Computed values

Y2Se2Te, isolated sheet by HSE06 (remark: doubtful) -> ionization energy 6.22 eV
In4Te2SeS, isolated sheet by r2SCAN (remark: doubtful) -> ionization energy 5.63 eV
NiC2N2S2, sheet by r2SCAN+rVV10 -> ionization energy 5.70 eV
Hf2TiS3Se3, isolated sheet by PBE -> ionization energy 5.62 eV
ZrS2, isolated sheet by r2SCAN -> ionization energy 6.81 eV
ScSbSeTe2, isolated sheet by optB88-vdW (remark: doubtful) -> ionization energy 5.68 eV
AgBiPCl, sheet, +2% biaxial strain in its plane by HSEsol (remark: doubtful) -> ionization energy 4.67 eV
InAl2GaSe6, sheet, +3.6% biaxial strain in its plane by PBE+D3(BJ) (remark: doubtful) -> ionization energy 6.05 eV
MnPS3, isolated sheet by PBE (remark: not the ground state) -> ionization energy 5.28 eV
WSSe, isolated sheet, +0.8% in-plane biaxial strain by HSE06@PBE (remark: doubtful) -> ionization energy 5.26 eV
W2Mo2Se3STe4, isolated sheet by HSE06@PBE (remark: doubtful) -> ionization energy 5.64 eV
InGaS2, isolated sheet, in the InGaSe2 lattice by LDA (remark: doubtful) -> ionization energy 6.34 eV
PtSe2, isolated sheet, in the HfSe2 lattice by PBEsol -> ionization energy 5.75 eV
AlBAs2, isolated sheet by rSCAN -> ionization energy 5.34 eV
GeBiSbSe4, isolated sheet by PBE -> ionization energy 5.56 eV
TiZr2S6, isolated sheet by HSE03 -> ionization energy 6.57 eV
GeSSe, isolated sheet by HSEsol (remark: doubtful) -> ionization energy 6.22 eV
BiSb3S6, isolated sheet, +1% in-plane uniaxial strain perpendicular to the shortest lattice vector by LDA (remark: doubtful) -> ionization energy 5.33 eV
As2Se3, isolated sheet, uniaxial strain ε_xx = +1.2%, x ∥ shortest lattice vector by PBEsol -> ionization energy 5.20 eV
BiSbBr6, isolated sheet by LAK -> ionization energy 6.91 eV
NbSeSCl2, isolated sheet by PBE0@PBE -> ionization energy 5.93 eV
AsSbSe2Te, isolated sheet by PBEsol (remark: doubtful) -> ionization energy 5.22 eV
CaPb3I8, isolated sheet, +3% in-plane biaxial strain by PBE -> ionization energy 6.57 eV
HfZrSe4, isolated sheet by LDA -> ionization energy 5.71 eV
GeSb2Te4, isolated sheet, +3% in-plane biaxial strain by HSE06 (remark: doubtful: the step to a band edge, which was taken from another method's bands, may not hold here) -> ionization energy 5.00 eV
WS2, isolated sheet, +0.75% in-plane biaxial strain by PBE -> ionization energy 5.69 eV
InBCO, isolated sheet by r2SCAN (remark: doubtful) -> ionization energy 7.44 eV
H2CdO2, sheet, +2% biaxial strain in its plane by PBEsol+SOC -> ionization energy 4.40 eV
BaBi2Te4, isolated sheet by r2SCAN -> ionization energy 5.97 eV
MoWS4, isolated sheet, +6% in-plane biaxial strain by LDA -> ionization energy 5.76 eV
VOBr, isolated sheet, +2% in-plane biaxial strain by r2SCAN -> ionization energy 5.67 eV
CaHI, isolated sheet by PBEsol -> ionization energy 6.50 eV